A Sc atom occupying a Ni lattice site (ScNi) in rhombohedral NiO (nickel oxide) in R3̄m (1/14 substitution) was studied in HSE06 (remark: doubtful: it includes the strain energy of another functional's geometry), where its substitution energy equals -2.46 eV.

W substituting for Si (site 2 of 3) in open-framework Si (Si24) in Cmcm (1 in 36) was studied in GGA-PBEsol, where its substitution energy equals 3.97 eV.

Within r²SCAN, a P atom occupying an O lattice site (PO) (next to 4 Sc) in monoclinic ScO₂ (scandium dioxide) in C2/m (1/16 substitution) is found to have a substitution energy of 4.99 eV.

A P atom occupying a Se lattice site (PSe) (next to 1 Nb and 2 Ti) in a sheet of Nb₂TiSe₆ (1/18 substitution) was studied in r2SCAN+rVV10 (remark: doubtful), where its substitution energy equals 1.22 eV.

A Mo atom occupying a W lattice site (MoW) in rhombohedral Nb₄W₂RuCu in R3̄m (1/8 substitution) was studied in HSE06, where its substitution energy equals -0.34 eV.

In substituting for Si (10-fold site) in Ta5Si3 in Fmmm (1 in 12) was studied in r²SCAN, where its substitution energy equals 1.92 eV.

A Se atom occupying a Sb lattice site (SeSb) (site 2 of 2) in monoclinic ordered GaAs₀.₇₅Sb₀.₂₅ in Cm (1/6 substitution) was studied in PET-OMAD-S (machine-learned potential), where its substitution energy equals -0.79 eV.

Within MACE-MPA-0 (machine-learned potential), a Sn atom occupying a Sc lattice site (SnSc) (site 4 of 4) in monoclinic YSc₄AlN₆ in Pm (1/16 substitution) is found to have a substitution energy of 4.64 eV.

Within GGA-PBEsol, Co substituting for Cu in stannite Cu2CdSnSe4 in I-42m (1 in 8) is found to have a substitution energy of 0.91 eV.

Within r2SCAN+SOC, an Al atom occupying a Cd lattice site (AlCd) in monoclinic Na₆CdGe₂ in C2/m (1/4 substitution) (remark: doubtful: it includes the strain energy of another functional's geometry) is found to have a substitution energy of 0.40 eV.

Within WC, a Br atom occupying a S lattice site (BrS) (next to 4 Mg) in trigonal Mg₃Cd₃S₂Se₄ in P3m1 (1/8 substitution) (remark: doubtful: it includes the strain energy of another functional's geometry) is found to have a substitution energy of 1.38 eV.

Within HSE06, a Na atom occupying a Zr lattice site (NaZr) (8-fold site) in tetragonal Zr₃GeO₈ in I4̄2m (1/6 substitution) (remark: doubtful: it includes the strain energy of another functional's geometry) is found to have a substitution energy of 13.36 eV.

Within GGA-PBEsol, a Se atom occupying a Te lattice site (SeTe) (5-fold site) in a sheet of InSbTe₂ (1/16 substitution) is found to have a substitution energy of -0.27 eV.

An Au atom occupying a Cu lattice site (AuCu) in triclinic CuPbF₆ in P1̄ (1/4 substitution) was studied in PET-OMat-S (machine-learned potential), where its substitution energy equals 2.23 eV.

A Bi atom occupying a Ti lattice site (BiTi) (11-fold site) in hexagonal Ti₂Sn in P6₃/mmc (1/24 substitution) was studied in vdW-DF3-opt2 (remark: doubtful: it includes the strain energy of another functional's geometry), where its substitution energy equals 2.89 eV.

A Zn atom occupying a Co lattice site (ZnCo) in tetragonal CoSn₂ (cobalt distannide) in I4/mcm (1/8 substitution) was studied in GGA-PBEsol, where its substitution energy equals 0.74 eV.

Zn substituting for Cu in FePt6Cu in P4/mmm (1 in 4) was studied in r²SCAN (remark: doubtful: it includes the strain energy of another functional's geometry), where its substitution energy equals -0.94 eV.

In substituting for Al (site 6 of 6) in PtNiCu2Al6 in P3m1 (1 in 24) was studied in HSE06, where its substitution energy equals 0.72 eV.

Within optB88-vdW, a Pb atom occupying an In lattice site (PbIn) (16-fold site) in rhombohedral In₆Al₇ in R3̄m (1/24 substitution) (remark: doubtful: it includes the strain energy of another functional's geometry) is found to have a substitution energy of 0.11 eV.

A Ga atom occupying a Ge lattice site (GaGe) (4-fold site) in orthorhombic Ba₂AuIn₄Ge₃ in C222 (1/9 substitution) was studied in HSE06, where its substitution energy equals -0.30 eV.

A W atom occupying a Nb lattice site (WNb) in Cr3Si-type Nb₃Rh (1/24 substitution) was studied in r2SCAN+rVV10 (remark: doubtful: it includes the strain energy of another functional's geometry), where its substitution energy equals 0.60 eV.

Within HSE06, a Fe atom occupying an Ir lattice site (FeIr) in ullmannite-type IrSbSe (1/8 substitution) is found to have a substitution energy of 1.86 eV.

Within MS-PBEl, a Mg atom occupying a Ru lattice site (MgRu) in WC-type ruthenium monoboride (1/18 substitution) (remark: doubtful: it includes the strain energy of another functional's geometry) is found to have a substitution energy of 2.66 eV.

A S atom occupying a P lattice site (SP) (site 3 of 4) in trigonal Ga₂AlP₂As in P3m1 (1/12 substitution) was studied in GGA-PBEsol, where its substitution energy equals 0.48 eV.

Li substituting for Cu (site 1 of 2) in Sr2Cu3O5 in Cmmm (1 in 12) was studied in HSE06, where its substitution energy equals -2.19 eV.

Within r²SCAN, a Zn atom occupying an As lattice site (ZnAs) (next to 6 Zr) in trigonal HfZr₃Sb₂As₂ in P3m1 (1/8 substitution) is found to have a substitution energy of 2.78 eV.

A Cl atom occupying a Te lattice site (ClTe) (next to 2 Be and 2 Zn) in tetragonal BeZn₃Te₄ in P4̄m2 (1/16 substitution) was studied in r²SCAN, where its substitution energy equals 1.21 eV.

Within r2SCAN+rVV10, a Ga atom occupying a Si lattice site (GaSi) (next to 10 Ni) in monoclinic CoNi₇Si₂Ge₂ in Pm (1/4 substitution) is found to have a substitution energy of 0.50 eV.

Within GGA-PBEsol, a Cu atom occupying an Ag lattice site (CuAg) in monoclinic RhCo₃PtAg in Cm (1/6 substitution) is found to have a substitution energy of -0.57 eV.

Within GGA-PBEsol, a Fe atom occupying a Ru lattice site (FeRu) in orthorhombic TaRuRhNi in Pmmm (1/8 substitution) is found to have a substitution energy of 0.16 eV.

Within GGA-PBEsol, a Pt atom occupying an Ag lattice site (PtAg) in rhombohedral Ag₃NO₃Se in R3c (1/12 substitution) is found to have a substitution energy of 1.26 eV.

A Te atom occupying an As lattice site (TeAs) (next to 3 Ga and 1 In) in trigonal In₃GaPAs₃ in P3m1 (1/12 substitution) was studied in HSE06 (remark: doubtful), where its substitution energy equals 0.71 eV.